DFT results

At the r2SCAN meta-GGA level, AlGa$_{2}$La$_{3}$ [#123] shows a theoretical VBM–CBM gap of 0.0 eV.
According to r2SCAN meta-GGA, ZrTi2Pd [P4/mmm] has a Ti–Pd nearest-neighbor distance of 2.74 Å and a Zr–Ti nearest-neighbor distance of 2.97 Å.